Computed values

Holes in TlScMo2O8 in P-3m1 was studied in HSE06 + spin-orbit coupling, where its Seebeck coefficient at 300 K (doping 1e+18 per cm³) equals 644 μV/K, its Seebeck coefficient at 300 K (doping 1e+19 per cm³) equals 447 μV/K, its Seebeck coefficient at 300 K (doping 1e+20 per cm³) equals 262 μV/K and its Seebeck coefficient at 300 K (doping 1e+21 per cm³) equals 117 μV/K.
Within r2SCAN, iridium-193 Mössbauer spectra of rhombohedral Ba12IrPd6 in R-3, rhombohedral is found to have a quadrupole splitting (Ir) of -1.27 mm/s, a field gradient Vzz (Ir) of -8.26 ×10²¹ V/m² and a field gradient's asymmetry (Ir) of 0.00.
Within r2SCAN, tetragonal Ni2RhPtSi2 in P4mm, tetragonal is found to have a field gradient Vzz (Pt) of -15.3 ×10²¹ V/m² and a field gradient's asymmetry (Pt) of 0.00.
Within r²SCAN+U, cubic Co4B6O13 in I-43m, cubic (absolute temperature 300 K) is found to have a tunnelling percent of conductivity of 2.
Mg2NiPd9 in P4/mmm was studied in r2SCAN, where its spin polarisation at Fermi level equals -20 %.
Within r2SCAN, iridium-193 Mössbauer spectra of hexagonal Y3IrPd2Sn3 in P-62m, hexagonal is found to have a quadrupole splitting (Ir) of 0.86 mm/s, a field gradient Vzz (Ir) of 5.55 ×10²¹ V/m² and a field gradient's asymmetry (Ir) of 0.00.
Within r2SCAN, CeCuSn in P63/mmc is found to have a colour CIELAB (L*) of 73, a colour CIELAB (a*) of 0.00, a colour CIELAB (b*) of 10 and a colour CIELAB (C*) of 10.
Within r²SCAN+rVV10 with HSE06 band edges, a film of NbPd3 (112) [I4/mmm] on BiVO4 (010) [Pbcn] (remark: this method failed a lab check: a barrier's change between two metals on one substrate) is found to have an electron barrier of 0.54 eV.